First-principles data

formula  space group  system  theory  remark  substitution energy [eV]
Y8GaP3Se4  R-3m  Te substituting for Se (site 2 of 2), 1 in 8  hybrid DFT (HSE06)  -  1.05
V2AlC MAX phase  -  chlorine replacing carbon, 1/8 substitution  TM  doubtful: it includes the strain energy of another functional's geometry  3.71
Sn2 Ta1  P3_212, #153  arsenic replacing tin, 1/18 substitution  DFT (r2SCAN)  -  -0.15
Ga3 Ir2 Sc3  P31m, #157  lutetium replacing scandium, 1/9 substitution  OFR2  doubtful: it includes the strain energy of another functional's geometry  0.12